{"formula": "YAl3C3", "sg": "P63/mmc", "case": "In substituting for Al (3-fold site), 1 in 18", "xc": "MS-PBEl", "remark": "doubtful: it includes the strain energy of another functional's geometry", "substitution energy [eV]": 2.66}
{"formula": "delafossite ScCuO2", "sg": "R-3m", "case": "As substituting for Cu, 1 in 7", "xc": "BEEF-vdW", "remark": "doubtful: differences from other cells or methods may come from unequal k-meshes, smearings or other settings", "max. atomic spin moment ms [Bohr magnetons]": 0.498}